Computed values

gas-phase oxidative addition MoCp2 + SiH2Cl2 → Mo(SiH2Cl)Cp2Cl
functional: ωB97X-D3(BJ)
ΔSr(T = 298 K, P = 1 bar): -206.5 J/(mol K)
ZPE correction to ΔH_rxn: 15.9 kJ mol⁻¹

nitrogen vacancy (V_N) in the vicinity of the SiO₂/GaN(1-100) interface, 0.6 Å into the GaN from interface 2, at a site bonded to 3 Ga + 1 Si, Fermi level at the VBM of GaN, against N2 molecules
functional: HISS
remark: one site in one model; the defect moves or rebonds away from this site; not checked against measurements
ΔEf, charge state +1: 0.63 eV
ΔEf, charge state 0: 4.27 eV